Computed values

When Hf replacing Si next to O replacing N in beta-Si₃N₄ (charge +1, on the N site with 3 Si at 1.73 Å, atom: Hf with 4 N at 1.97 to 2.76 Å and 1 O at 2.04 Å, part of the defect) is calculated with PBEsol ΔSCF on r²SCAN geometries (remark: such values missed their lab check, which had only other elements; the frozen core may make Hf's shifts 10 to 20% too large), the Hf 4f XPS chemical shift vs. Hf on the Si site (q = 0) is 1.12 eV. We ran r²SCAN on titanium-doped ZrO₂, antipolar orthorhombic phase (Pbca), dopant concentration 12.5% of cation sites (clamped to the polar phase's (111) plane at +2% biaxial strain, in its own lowest orientation, one quasi-random Zr28Ti4O64 cell) (remark: not checked against measurements) and found that its shortest lattice parameter of the pseudocubic cell is 5.055 Å, its intermediate pseudocubic lattice parameter is 5.109 Å and its longest pseudocubic lattice constant is 5.297 Å. We ran harmonic transition-state theory on RPBE//rev-vdW-DF2 on decomposition of SiH₂I₂* to SiHI₂* + H* on Co/Si-terminated CoSi(100) preloaded with 1.9 (Cp)/nm² (1.56 nm² cell) (remark: it may split as it lands) and found that its log10 of the rate constant of the forward reaction in s⁻¹ at 200 °C is 9.5, its log10 of the rate constant of the forward reaction in s⁻¹ at 300 °C is 10.2 and its log10 of the rate constant of the forward reaction in s⁻¹ at 400 °C is 10.7. We ran r²SCAN on F on O's site next to a vacancy of Zr in ZrSiO4 in I41/amd (charge -1) and found that its mean QTAIM charge q(O) of 2 atoms 2.4 Å from the centre of the defect is -1.44 e, its q_Bader(O) at 2.5 Å from the defect centre (mean of 2 atoms, lower-valued of 2 distinct sets there) is -1.45 e, its O QTAIM charge (single atom, 2.5 Å from the defect centre, higher-valued of 2 site types there) is -0.79 e, its QTAIM charge of a single Si atom 2.7 Å away from the defect centre is 3.19 e, its QTAIM charge of a single Si atom 2.9 Å away from the defect centre is 3.19 e and its QTAIM charge of a single Zr atom 3.0 Å away from the defect centre is 2.75 e. When one impact of a neutral 15 eV Ar atom on amorphous InGaZnO₄ (bare surface) (incident along the normal, aimed at a point 0.1 Å from the middle of the widest gap between the top atoms, on a line that passes 1.13 Å from O 1.8 Å below the top and 1.83 Å from Zn 2.4 Å below the top, slab at 0 K, at the moment of the greatest force on the projectile) is calculated with r²SCAN (remark: not checked against measurements; one trajectory, not a mean; a learned potential made the glass), the potential energy U, with U = 0 for the slab at rest and the projectile infinitely far away is 3.61 eV. When a bilayer of HfSSe (S-Hf-Se from the bottom) on SnS2 midway between AbC AcB and AbC BaC stacking (sites lettered from the bottom, anions in capitals, strained to a common lattice) is calculated with HSE06-D3(BJ) on r²SCAN+rVV10 geometries (remark: not checked against measurements), the dipole potential step (upper vacuum relative to lower vacuum) is -24.2 mV. When the band of the Si-O stretch of OH bonded to Si (mixed with the bend of OH bonded to Si; motion of the slab's own bonds; the higher in wavenumber of 2 such; 2 modes per cell) at the reacting site before the step O-H* + MoO2Cl2 → O-MoO2Cl* + HCl on Si₀.₅Ge₀.₅(100) dimer row with OH on Si and H on Ge in every dimer, alternating side to side (1.2 nm² cell) is calculated with r²SCAN+rVV10 (remark: one random arrangement of the alloy), the d_avg of the bonds involved in the stretching mode is 1.660 Å, the longitudinal Cartesian force constant between the bonded atoms is 24.4 eV/Å² and the participation of the named motion in the band is 45 %. When an In atom (neighbours O at 2.06, 2.08, 2.10, 2.19 and 2.20 Å; nearest metal Ga at 3.24 Å; 2.18 Å from the defect) at an O vacancy (charge +2; the missing O was bonded to 4 In; nearest metals In at 2.2 Å, In at 2.4 Å, In at 2.7 Å, In at 2.7 Å and In at 3.3 Å) in amorphous ternary oxide containing indium and gallium in a mole ratio of 3 to 1 is calculated with LAK ΔSCF on r²SCAN geometries (remark: not checked against measurements; a learned potential made the glass; includes a lasting rearrangement of the glass; without the cell's charged background, about 0.2 eV higher per unit of positive charge), the In 3d core-level shift (CLS) from the mean In binding energy in the pristine film is 0.44 eV. We ran harmonic transition-state theory on r²SCAN+rVV10//rev-vdW-DF2 on the dissociation of adsorbed AlH₂(CH₃) into adsorbed AlH(CH₃) and H on the Al/Ru-terminated RuAl(110) surface (remark: the same calculation in rev-vdW-DF2 missed its lab check on barriers; the slab's lower magnetic state isn't used) and found that its log10 of the reaction probability per gas-surface collision at 300 °C is 0.0. When Ag on Ti's site in rutile TiO2 in P42/mnm (charge +1, atom: O with 2 Ti at 1.95 to 2.01 Å and 1 Ag at 2.00 Å, 2.0 Å from the defect) is calculated with r²SCAN ΔSCF (remark: such values missed their lab check; metastable, as the same atoms form a lower defect; less sure, as charge may have moved towards the hole), the ΔBE(O 1s) vs. defect-free bulk is 0.04 eV and the final-state relaxation contribution to the O 1s BE shift from the perfect-lattice value is -0.59 eV. We ran LAK on r²SCAN geometries on a Ga atom (bonded to 4 O; 1.98 Å from the defect) at an O vacancy (charge +2; the missing O was bonded to 2 Ga and 1 Zn; nearest metals Ga at 1.7 Å, Ga at 2.0 Å, Zn at 2.3 Å, Ga at 2.6 Å and Ga at 2.7 Å) in amorphous ternary oxide containing gallium and zinc in a mole ratio of 1 to 1 (remark: such values missed their lab check; a learned potential made the glass) and found that its NQCC C_Q for Ga-71 is 26.3 MHz. When the etch step *Ni + *OH + HF(g) → *Ni-F + H2O(g) (HF turning OH into H2O; once the site has reacted with 1 HF) on bare NiO(100) (1.38 nm² cell) is calculated with HSE06-D3(BJ)//r²SCAN+rVV10 (remark: not checked against measurements; no Hubbard U; other bonds change too), the lowest reaction energy found among the sites, separated reactants to separated products is 0.22 eV.